Computed values

The reaction O-H* + Si2Cl6 → O-Si(SiCl3)Cl2* + HCl (first ligand exchange; SiCl3 = trichlorosilyl) on amorphous HfO2 with 6.7 OH per nm² (1.19 nm² cell) was studied in r²SCAN+rVV10 (remark: one patch of a glass that a learned potential made; other bonds change too; the saddle covers only part of the step), where its saddle-point distance R(H···Cl) of the bond formed in the reaction equals 2.07 Å, its saddle-point distance R(Si···O) of the bond formed in the reaction equals 1.69 Å, its TS bond length of the scissile O-H bond equals 0.99 Å and its TS bond length of the scissile Si-Cl bond equals 2.68 Å.